DFT results

Si8 Ta3 Ti1 (C222) / SCAN (remark: doubtful: it includes the strain energy of another functional's geometry) / energy of mixing ΔE_mix (reference states: TiSi2 and TaSi2, both in space group Fddd): -8.461 meV/atom